DFT results

| Crystal | Case | Theory | Remark | log10(r_net / s⁻¹) per site at 150 °C, competing reactions neglected | log10(r_net / s⁻¹) per site at 250 °C, competing reactions neglected | log10(r_net / s⁻¹) per site at 350 °C, competing reactions neglected |
|---|---|---|---|---|---|---|
| amorphous SiO₂ surface bearing 4.1 OH groups per nm² | reaction O-H* + TiCl4 → O-TiCl3* + HCl at a full inhibitor layer of acetic acid (bound by AcOH + OH* → C2H3O2* + H2O; 3.4 per nm²), less one molecule per cell,, 1.45 nm² slab cell, gas phase at 10 Pa | transition-state theory on optB88-vdW//r2SCAN+rVV10 | not checked against measurements; one patch of a glass that a learned potential made; the slab has a lower form; with estimated vibrations | 0.7 | 0.6 | 0.5 |